Simulation summary

When YHfIr2 [Immm] is calculated with GGA-PBEsol, the volume is 18.1 Å³ per atom.